When Al3Cd2 in No. 164 is calculated with HSE06 hybrid DFT (remark: without LO-TO splitting), the highest phonon wavenumber at q = 0 (without LO–TO splitting) is 220 cm⁻¹.